Computed values

Crystal, Space group, System, Theory, Remark, Workfunction [eV]
monoclinic Sc₃Se₂S₂, C2/m, "(001) facet, 6.4 Å film", r2SCAN meta-GGA, -, 4.23
tetragonal Ag₄Zn₅, I4/mmm, "(100) facet, 12.4 Å film", HSE06 hybrid DFT, -, 4.04
monoclinic Ca₂Ru₃O₈, C2/m, "(110) facet, 5.0 Å film", DFT (PBEsol), -, 4.12
tetragonal Zr₄CrZn₃, P4/mmm, "(110) facet, 6.9 Å film", HSE06 hybrid DFT, "doubtful: the cells may be in different spin or electronic states, so their differences needn't come from the stated change", 4.18
tetragonal YGa₆, P4/nbm, "(101) facet, 4.6 Å film", r2SCAN meta-GGA, -, 4.49
CrAs2, Cmc21, "(010) surface, 11.3 Å film", r2SCAN meta-GGA, -, 4.96
tetragonal MgHf₄Zn₅, P4/mmm, "(110) facet, 6.9 Å film", DFT (PBEsol), -, 4.19
cubic TiRh₃, Pm3̄m, "(111) facet, 8.8 Å film", MS-PBEl, -, 4.61
CaAs2, P21/m, "(010) surface, 5.7 Å film", DFT (PBEsol), -, 3.79
tetragonal BaAu₂GaGe, P4/nmm, "(100) facet, 6.9 Å film", HSE06 hybrid DFT, -, 3.41
monoclinic Fe₂Ir, C2/m, "(001) facet, 17.5 Å film", DFT (PBEsol), -, 5.11
monoclinic Ba₃Ga₂Si₄, C2/m, "(110) facet, 7.9 Å film", r2SCAN meta-GGA, -, 3.21
Ag2CuSnTe4, I-42m, "(100) surface, 12.2 Å film", r2SCAN meta-GGA, -, 4.89
orthorhombic ScNiP, Pnma, "(001) facet, 3.5 Å film", r2SCAN meta-GGA, -, 2.68
CaNi4Sb2, P42/mnm, "(001) surface, 9.8 Å film", r2SCAN meta-GGA, -, 4.11
monoclinic SnSb₃Te₆, Cm, "nanosheet, 2 layers", HISS, -, 5.12
Y₅GeTe₄, -, "(001) thin film, about 9 Å thick", HSE06 hybrid DFT, -, 2.89
ZrTi2Nb6, C2/m, "(010) surface, 9.2 Å film", AM05, -, 3.80
triclinic Cu₈GaAl₂, P1̄, "(100) facet, 7.1 Å film", HSE06 hybrid DFT, -, 4.27
tetragonal MoRh₂Zn, P4/mmm, "(110) facet, 7.9 Å film", DFT (PBEsol), -, 4.78
orthorhombic thulium manganite, -, "(001) facet, 5.2 Å film", DFT (PBEsol), -, 4.97
orthorhombic MnFe₃PtPd, Pmm2, "(110) facet, 6.4 Å film", r2SCAN meta-GGA, -, 4.70
orthorhombic Sc₃CoAg₂, Cmmm, "(010) facet, 20.5 Å film", DFT (PBEsol), -, 3.48
tetragonal Mg₅Au₃, I4/mcm, "(101) facet, 11.9 Å film", r2SCAN meta-GGA, -, 3.83
monoclinic La₆NO₅, C2/m, "(010) facet, 5.4 Å film", r2SCAN meta-GGA, -, 2.62
Ni₃GaTe₂, -, "tin replacing gallium in a sheet, 25% Sn", r2SCAN+SOC, -, 4.37
cubic TaV₂Ru, F4̄3m, "(110) facet, 4.3 Å film", r2SCAN meta-GGA, -, 4.48
tetragonal VIr₂Zn, P4/mmm, "(110) facet, 7.9 Å film", r2SCAN meta-GGA, -, 4.97
tetragonal Mn₂Hg₅, P4/mbm, "(100) facet, 4.9 Å film", HSEsol, -, 4.16
trigonal MoPd₂Au₂, P3̄m1, "(101̄0) facet, 4.8 Å film", r2SCAN+SOC, -, 4.89
tetragonal Ir₄Co₅, I4/mmm, "(100) facet, 7.7 Å film", r2SCAN+rVV10, -, 4.71
tetragonal Y₃Te₂Se, I4/mmm, "(001) facet, 9.1 Å film", DFT (PBEsol), doubtful, 3.14